{"compound": "rutile TiO2", "system": "chromium on the titanium site, charge -1, spin 3/2, about D2h symmetry, nucleus: Ti with 6 O at 1.93 to 2.02 Å, 3.54 Å from the atom with the most spin, mean of 4 alike", "method": "r2SCAN on HSE06 geometries", "Voronoi atomic spin population ρ [electrons]": 0.015}
{"compound": "m-ZrO2", "system": "aluminum–vacancy defect pair (Al(Zr)–V(O)), charge 0, spin 1/2, on the O site with 3 Zr at a mean 2.09 Å, about C1 symmetry, nucleus: Al with 5 O at 1.84 to 2.02 Å, part of the defect, 4.39 Å from the atom with the most spin", "method": "DD-PBE0 on HSE06 geometries", "remark": "the isotropic part lacks core polarization", "²⁷Al isotropic hyperfine coupling constant [MHz]": 23.1, "²⁷Al anisotropic hyperfine constant b (A∥ = a + 2b) [MHz]": 1.82}
{"compound": "amorphous In-Ga-Zn oxide (In:Ga:Zn = 1:2:1)", "system": "O atom (bonded to 2 In and 1 Ga at 1.82 to 2.16 Å), defect-free, quenched sample 7", "method": "r2SCAN with semicore states", "remark": "such values missed their lab check; a learned potential made the glass", "¹⁷O C_Q [MHz]": 5.34}
{"compound": "clean (001) face of HfO2 in the monoclinic phase", "system": "surface O atom (bonded to 2 Hf, and to Al of the adsorbate; 0.1 Å below the adsorbate-free surface's top heavy atom; one of 2 alike) beside intact adsorbed AlCl3, at a coverage of 0.95/nm²", "method": "HSE06 ΔSCF on r2SCAN+rVV10 geometries", "remark": "its lab check passed, but had no case like this; the surface is metastable, as it has a lower form; at best metastable, as a reacted form is lower", "O 1s BE (vs. E_vac of the adsorbate-free surface, one-point calibration to experiment) [eV]": 535.81, "ΔBE(O 1s) vs. the substrate peak [eV]": -0.23}
{"compound": "reconstructed SiO2 (α-cristobalite) (101) with NH2, after adsorbing 0.6 HF per nm²", "system": "removal of one surface atom as H2O(g), 1.63 nm² surface cell", "method": "r2SCAN+rVV10", "remark": "not checked against measurements; an upper bound; the surface is metastable, as it has a lower form", "ΔE_removal at the most favorable site found, with any ligands drawn from the surface [eV]": 4.28}
{"compound": "Si-I", "system": "aluminum–gold defect pair (Al(Si)–Au(Si)), charge 0, spin 1, about C3v symmetry, nucleus: Si with 4 Si at 2.36 to 2.37 Å, 5.78 Å from the atom with the most spin, mean of 3 alike", "method": "HSE06", "remark": "the ground state is unsure", "Voronoi atomic spin population ρ [electrons]": 0.020, "spin-up minus spin-down s occupation in the atom's PAW sphere [electrons]": 0.001, "p-projected spin magnetization within the atom's PAW sphere [electrons]": 0.009, "d-projected spin magnetization within the atom's PAW sphere [electrons]": 0.001}
{"compound": "acid dissociation [Sn(H3SiO4)(H2O)3]⁺ ⇌ [Sn(H3SiO4)(OH)(H2O)2] + H⁺ in water", "system": "ligand, in any protonation state: silicate", "method": "ωB97M-V/SMD//B3LYP-D4 with 12 explicit outer waters", "remark": "this method missed its lab check; the method's mean absolute error on like measurements is 1.6 log units", "acid dissociation exponent at 25 °C": 4.7, "ΔG°_rxn(25 °C) [kJ mol⁻¹]": 27.0}
{"compound": "hcp Ru (11-24)[1-100] symmetric tilt grain boundary containing Sn", "system": "one solute per 0.65 nm² of boundary area", "method": "PBEsol", "remark": "the same calculation in r2SCAN missed its lab check", "energy change on moving the solute from a substitutional site in bulk Ru to the most stable segregation site [eV]": -1.18}
{"compound": "orthorhombic NiSi", "space_group": "Pnma", "system": "Cl on Si's site near Si on Ni's site", "method": "r²SCAN", "remark": "another form has nearly the same energy", "displacement of the Cl atom from the nearest ideal Si lattice site [Å]": 0.35}
{"compound": "Al(CH3)2Cl on Al/Sc-terminated Al3Sc(111) with 16.4 preadsorbed Al atoms/nm²", "system": "surface cell area 1.16 nm²", "method": "rev-vdW-DF2", "remark": "the surface itself rearranges; an adsorbed state may be short-lived", "shortest Al-Al bond length at the adsorbate/surface interface [Å]": 2.67, "shortest Cl-Al distance (adsorbate Cl, surface Al) [Å]": 2.28, "length of the Al–C bond in the adsorbed state [Å]": 1.97, "length of the Al–Cl bond in the adsorbed state [Å]": 2.43}
{"compound": "surface reaction Al(CH3)3(a) → Al(CH3)2(a) + CH3(a) on Al-terminated Al3Ti(110) with I preadsorbed at 6.4 atoms nm⁻²", "system": "surface cell area 1.4 nm²", "method": "RPBE//rev-vdW-DF2", "remark": "the layer has a lower arrangement that the search missed; the layer rearranges into a higher form than its reference, and a lower one may exist; the reactant is unbound in this method, so this means little", "Ea from the adsorbed reactant [eV]": 1.40}
{"compound": "amorphous In-Zn oxide (In:Zn = 1:1)", "system": "Zn atom (bonded to 4 O; 3.05 Å from the defect) (the higher in coupling of 2 such) at interstitial H (charge +1; as a hydroxyl; nearest metals In at 2.6 Å, In at 2.7 Å, In at 2.8 Å, Zn at 3.0 Å and In at 3.1 Å)", "method": "HSE06 on r2SCAN geometries", "remark": "such values missed their lab check; a learned potential made the glass", "zinc-67 quadrupolar coupling C_Q [MHz]": 21.4}